DFT results

1. beta-Ga$_{2}$O$_{3}$ (010) (clean surface), surface Ga atom (bonded to 4 O; level with the adsorbate-free surface's top heavy atom; one of 2 alike) beside intact adsorbed HCOOH, coverage 0.73 per nm²: r2SCAN+rVV10 (remark: the surface is metastable, as it has a lower form; at best metastable, as a reacted form is lower; a bond of the surface opens) length of the shortest gallium–oxygen bond 1.76 Å, longest Ga–O bond length 1.94 Å